Formula; Symmetry; Case; Functional; Remark; Result
amorphous In-Ga-Zn-O (In:Ga:Zn = 2:3:1); -; "O atom (of a hydroxyl; neighbours Ga at 1.88 Å (which has 4 O), In at 2.15 Å (6 O); H at 0.975 Å; 0.98 Å from the defect) at interstitial H (charge +1; as a hydroxyl; nearest metals Ga at 2.4 Å, Ga at 2.6 Å, In at 2.7 Å, Ga at 2.8 Å and Ga at 3.0 Å), spectral broadening 1 eV, measured ZnO peak used as the energy calibration standard"; LAK with a full core hole on r2SCAN geometries; "not checked against measurements; a learned potential made the glass"; X-ray absorption cross section at the single peak of the oxygen K edge 1.52 Mb
gaseous Si(GeH3)(NMe2)3; -; name: tris(dimethylamino)(germyl)silane; ωB97X-D3(BJ); -; "interatomic distance d(Si-Ge) 2.376 angstrom; center-to-ligand Si-N separation 1.718 angstrom; Ge–Si–N interatomic angle 108 degrees; N–Si–N angle 111 degrees"
bare anatase TiO2(101); -; recoil ejection of O from the surface, single trajectory, topmost O bonded to 2 Ti atoms of the slab and given 9.947 eV of kinetic energy along the outward normal, 1.16 nm² supercell, T = 0 K; r2SCAN molecular dynamics; -; outward normal displacement of O at t = 70.17 fs 3.56 angstrom
fluorine-terminated m-HfO2(001) with a bridging F density of 7.6 nm⁻²; -; "surface Hf atom (bonded to 4 O, 2 F and H, and to B of the adsorbate; 1.0 Å below the adsorbate-free surface's top heavy atom) beside reacted B2H6 (rearranged), adsorbed at a surface density of 0.95 × 10¹⁴ per cm²"; PBEsol ΔSCF on r2SCAN+rVV10 geometries; "its lab check passed, but had no case like this; one of several forms of this termination; the surface is metastable, as it has a lower form; other products may be lower; less sure for a transition metal in a compound"; XPS chemical shift of Hf 4f7/2 from the substrate component 0.46 eV
•Si≡Si3 defect near the SiO2/Si(001) interface; -; 0.7 Å into the Si from interface 2, total charge 0, reaction: Si-H → bare Si + H in a nearby bond; HISS; "one path at one site in one model; the same calculation in HSE06 missed its lab check"; barrier for the forward reaction 2.58 eV
(Y, Al) co-substituted perovskite BaTiO3 (2 Y on Ba sites and 2 Al on Ti sites per 8 formula units); -; single SQS, zero stress, Cm, pseudocubic a ≤ b ≤ c, monodomain, 0 K, clamped; r2SCAN+rVV10 with PBEsol's Born charges and ε∞; "this method missed its lab check; the cell is polar, so this may be a frozen ferroelectric's response"; "lowest principal static k-value 33.5; intermediate principal static dielectric constant 95.4; largest principal static dielectric constant 101"
clean InP(110); -; "etch step *In + *PH2 + HBr(g) → *In-Br + PH3(g) (HBr turning PH2 into PH3; once the site has reacted with 2 HBr), cell area 1.47 nm²"; rev-vdW-DF2//r2SCAN+rVV10; "not checked against measurements; the reference surface relaxed to a lower form"; "E_ads of the reactant prior to reaction (more negative = stronger binding) -0.29 eV; overall reaction energy, separated reactants to separated products -0.59 eV; E(adsorbed products) − E(separated reactants) -1.61 eV"
B-Nb2O5; C2/c; Cd on Nb's site; DD-RSH-CAM; a further charge may be stable; "highest stable charge state 2 e; minimum stable charge q_min -3 e"
diffusion of the Al vacancy along the coincidence interface of NiAl(110) with N-terminated wurtzite AlN(000-1); -; matched at 8:11 surface cells, rotated by 12.4°, AlN strained by 3.7% and -2.7%; DFT-PBEsol; "the same calculation in r2SCAN missed its lab check; an idealized interface"; E_seg relative to the same defect in bulk NiAl (negative = bound) -1.40 eV
gas-phase ion-pair formation e⁻ + LaCp2(SiH3) → LaCp2⁺ + SiH3⁻ + e⁻; -; -; ωB97M-V//ωB97X-D3(BJ); not checked against measurements; thermodynamic threshold energy at 0 K 5.78 eV
the reactant complex of the gas-phase ligand exchange Nb(CH3)2Cl3 + Al(CH3)3 → Nb(CH3)3Cl2 + Al(CH3)2Cl; -; singlet; ωB97X-D3(BJ); -; "length of the Nb–Cl bond that is cleaved in the reaction 2.38 angstrom; Mayer bond order (MBO) of the Nb–Cl bond cleaved during the reaction 0.93; length of the Al–C bond that is cleaved in the reaction 1.97 angstrom; Mayer bond order (MBO) of the Al–C bond cleaved during the reaction 1.04; niobium–carbon distance for the bond that the reaction forms 4.27 angstrom; niobium-carbon bond order from Mayer analysis for the bond that the reaction forms 0.00"
surface step NH3* + F* → NH2* + HF* on the Al/Cu-terminated (101) surface of θ-CuAl2; -; -; RPBE//rev-vdW-DF2; a lower minimum lies just before the saddle; activation energy relative to the separately adsorbed reactants 1.36 eV
loss of H from cyclo[C(C(CH)(CH3))CHCHC(CH3)(O)CHCH]* to the surface, giving cyclo[C(C(CH)(CH3))CCHC(CH3)(O)CHCH]* + H*, on Ru(10-11); -; -; rev-vdW-DF2; -; "C-H separation at the saddle point for the dissociating bond 1.54 angstrom; TS imaginary mode frequency with a frozen slab (absolute value) 894 cm-1; q_ads(TS), net Bader charge -1.36 e; ΔZPE‡ (forward) -0.12 eV"
amorphous In-Ga-Zn-O (In:Ga:Zn = 4:1:1); -; "O atom (bonded to 2 In, 1 Ga and 1 Zn; 3.52 Å from the defect) at an O vacancy (charge 0; the missing O was bonded to 2 In, 1 Ga and 1 Zn; nearest metals Zn at 1.7 Å, Ga at 1.7 Å, In at 2.4 Å, In at 2.4 Å and Ga at 3.3 Å)"; DFT-r2SCAN; "not checked against measurements; a learned potential made the glass; with the core hole its sign may differ"; "initial-state O 1s core-level shift (CLS) from the mean O binding energy in the defect-free film 0.55 eV; ΔE_B(O 1s, initial state) with respect to the same site in the defect-free cell 0.01 eV"
Mg/Pd(100) (single adatom); -; -; transition-state theory on r2SCAN+rVV10 with PBEsol's prefactor; "this method missed its lab check on barriers; the slab's magnetism may be an artefact"; "rate constant k_hop(25 °C) per path, easiest direction 60 s⁻¹; rate constant k_hop(100 °C) per path, easiest direction 9400 s⁻¹; rate constant k_hop(250 °C) per path, easiest direction 3e+06 s⁻¹; rate constant k_hop(400 °C) per path, easiest direction 7.4e+07 s⁻¹"
alpha-quartz germania; -; Y_Ge–P_Ge complex, charge 0, C1 symmetry, local vibrational mode: the 3rd highest of 9, mainly a stretch of O-P; PBEsol at r2SCAN's lattice; "its lab check passed, but had no case like this; may lie within the host's longitudinal optical band"; vibrational frequency in the harmonic approximation 1009 cm-1
monoclinic IGZO (InGaZnO4); P2/m, #10; W_In–Mg_Zn complex, Ga and Zn ordered in rows, charge +2, spin 1/2, on the In site with 6 O at a mean 2.19 Å, about C1 symmetry, nucleus: Ga with 5 O at 1.85 to 2.11 Å, 3.63 Å from the atom with the most spin; DFT-HSE06; "sensitive to the k-mesh; the isotropic part lacks core polarization"; "isotropic hf interaction constant a of ⁶⁹Ga 27.6 MHz; axial hyperfine coupling constant b of ⁶⁹Ga (with A∥ = a + 2b) 1.42 MHz"
clean wurtzite ZnO(10-10); -; "surface O atom (bonded to 3 Zn, and to Al of the adsorbate; 0.1 Å above the adsorbate-free surface's top heavy atom; O-Zn 2.00 to 2.12 Å, O-adsorbate Al 1.81 Å) beside the adsorbed product of the step AlMe2(OiPr) → AlMe(OiPr)* + Me*, adsorbed at a surface density of 0.75 × 10¹⁴ per cm²"; PBEsol ΔSCF on r2SCAN+rVV10 geometries; "its lab check passed, but had no case like this; the product may have lower forms"; "O 1s binding energy (referenced to the vacuum level of the adsorbate-free surface, calibrated to one measured line) 535.75 eV; XPS chemical shift of O 1s from the substrate component 0.14 eV"
amorphous SiO2 capped with amorphous Al2O3; -; "O atom (bonded to 1 Si at 1.60 Å and 1 Al at 1.74 Å with an angle of 134°; 2.5 Å from the defect's centre; 1.2 Å into the amorphous SiO2 from the interface) at an O vacancy with added H (charge +1; 1.1 Å into the amorphous Al2O3 from the interface) in a stack"; HSE06 ΔSCF; "atoms' shifts narrowly missed their lab check; one small model of the interface; includes this model's interface dipole"; O 1s BE shift (reference: mean peak position inside the amorphous Al2O3, defect absent) -0.05 eV
(112)[1-10] symmetric tilt grain boundary in C11b WSi2; -; tension along z (GB normal) at 0 K, ε_xx = ε_yy = 0, 42-site bicrystal, min. width 4.5 Å, inter-GB distance 14 Å, ENCUT = 450 eV, ε_zz referred to the pure bicrystal length, σ_zz > 0 for tension; RPBE; -; "stress along the loading direction at 0% strain 0.2 GPa; stress along the loading direction at 3% strain 10.4 GPa; stress along the loading direction at 6% strain 17.5 GPa; stress along the loading direction at 9% strain 21.5 GPa; stress along the loading direction at 10.5% strain 22.7 GPa; stress along the loading direction at 11.25% strain 23.1 GPa"
amorphous In-Ga oxide (In:Ga = 1:2); -; O atom (bonded to 2 In and 1 Ga at 1.83 to 2.15 Å), defect-free, quenched sample 5; r2SCAN with semicore states; "such values missed their lab check; a learned potential made the glass"; ¹⁷O NMR quadrupolar coupling parameter C_Q 4.67 MHz
zinc-blende cadmium telluride; -; Mo_Cd; DFT-HSE06; -; "highest stable charge state 2 e; minimum stable charge q_min 0.00 e"
amorphous In-Ga-Zn-O (In:Ga:Zn = 1:2:1); -; "Ga atom (with a share of the trapped electrons; neighbours O at 1.90, 1.92 and 1.93 Å; nearest metal Zn at 2.49 Å; 1.69 Å from the defect) at an O vacancy (charge 0; the missing O was bonded to 2 Ga and 1 Zn; nearest metals Zn at 1.6 Å, Ga at 1.7 Å, Ga at 2.3 Å, Ga at 2.8 Å and Zn at 3.7 Å)"; DFT-r2SCAN; "not checked against measurements; a learned potential made the glass; with the core hole its sign may differ"; "initial-state Ga 1s core-level shift (CLS) from the mean Ga binding energy in the defect-free film -0.21 eV; ΔE_B(Ga 1s, initial state) with respect to the same site in the defect-free cell -0.24 eV"
hydrogen loss from adsorbed CH2C (CH2C* → CHC* + H*) on the Ni/Si-terminated NiSi(010) slab with bulk axes b < a < c; -; -; optB88-vdW//rev-vdW-DF2; not checked against measurements; surface reaction energy ΔE, each adsorbate in its own cell 0.68 eV
reaction AlH3(N(CH3)3)* → AlH3* + N(CH3)3* on Al/Sc-terminated Al3Sc(111) precovered with 2.5 Me-amd per nm²; -; 2.03 nm² cell, Me-amd: N,N'-dimethylacetamidinate; harmonic transition-state theory on RPBE//rev-vdW-DF2; "the layer rearranges into a higher form than its reference, and a lower one may exist; it may split as it lands; only an estimate, as no saddle converged; may be too fast, as any rise to the separated fragments isn't counted; the reactant is unbound in this method, so this means little"; "log10 k_fwd (s⁻¹) at 200 °C 12.2; log10 k_fwd (s⁻¹) at 300 °C 12.5; log10 k_fwd (s⁻¹) at 400 °C 12.7"
cubic nickel monoaluminide (NiAl); Pm-3m, #221; vacancy-assisted lanthanum migration, on the Ni sublattice, in a pair with one Ni vacancy; optB86b-vdW on r2SCAN geometries; "not checked against measurements; activation energies built on it missed their lab check"; "barrier to long-range 3D migration 2.37 eV; highest transition-state energy among the impurity hops, referenced to the ground-state impurity–vacancy complex 2.37 eV"
W at the coincidence interface of Rh(111) with N-terminated wurtzite AlN(000-1); -; one solute atom per 0.75 nm², matched at 4:3 surface cells, rotated by 30°, AlN strained by -0.1% and -0.1%; DFT-r2SCAN; "not checked against measurements; an idealized interface, with no sites tried inside the AlN"; free-surface segregation energy of a solute from a substitutional site in bulk Rh to the Rh fracture surface (negative if bound) -0.37 eV
amorphous SiO2 with 4.1 OH per nm²; -; band of the O-H stretch of hydrogen-bonded OH bonded to Si (one mode per cell) at the reacting site after the step O-H* + (O)2Hf(C5H5)(NMe2)* → (O)3Hf(C5H5)* + HNMe2 (earlier: HfCp(NMe2)3 binds at O-H and loses NMe2 as HNMe2, then the grafted group loses NMe2 as HNMe2 to another O-H), 1.5 nm² cell; r2SCAN+rVV10; "such values missed their lab check in r2SCAN+rVV10; one small patch, and a learned potential made the glass; the product may have lower forms"; "vibrational frequency in the harmonic approximation 3669 cm-1; harmonic frequency with H replaced by D 2674 cm-1"
gaseous Pd(allyl)(NH2); -; name: (allyl)(amido)palladium; G0W0@ωB97X-D3(BJ)//ωB97X-D3(BJ); not checked against measurements; "IE of occupied level 1, numbered from the top with degenerate levels merged 8.0 eV; IE of occupied level 2, numbered from the top with degenerate levels merged 8.4 eV; IE of occupied level 3, numbered from the top with degenerate levels merged 9.5 eV; IE of occupied level 4, numbered from the top with degenerate levels merged 9.8 eV; IE of occupied level 5, numbered from the top with degenerate levels merged 10.9 eV; IE of occupied level 6, numbered from the top with degenerate levels merged 11.7 eV"
Ba-W co-doped m-Hf0.5Zr0.5O2 (P21/c), 3.12 cat% Ba and 3.12 cat% W; -; relaxed lattice parameters and positions (zero stress), one Hf15Zr15BaWO64 SQS, no configurational averaging; r2SCAN+rVV10; -; "average dynamical charge of Ba, Born (transverse) 2.89 e; average dynamical charge of Hf, Born (transverse) 5.22 e; average dynamical charge of Zr, Born (transverse) 5.28 e; average dynamical charge of W, Born (transverse) 6.81 e; average dynamical charge of O, Born (transverse) -2.61 e"
one Mo adatom on 0.25 ML S/Ir(111); -; -; RPBE; "not checked against measurements; the adatom is metastable, as it's lower once it enters or rearranges the surface; it may sink or react before it hops; the added element's arrangement is assumed"; ΔE_hop, easy direction 0.911 eV
gallium zinc oxide (amorphous, 1 Ga per 5 Zn); -; "Zn atom (bonded to 5 O; 3.92 Å from the defect) at an O vacancy holding two H (charge 0; as two H on metals; the missing O was bonded to 1 Ga and 3 Zn; nearest metals Ga at 1.6 Å, Zn at 2.1 Å, Zn at 2.2 Å, Zn at 3.0 Å and Zn at 3.5 Å)"; HSE06 on r2SCAN geometries; "such values missed their lab check; a learned potential made the glass; includes a lasting rearrangement of the glass"; zinc-67 quadrupolar coupling C_Q -21.5 MHz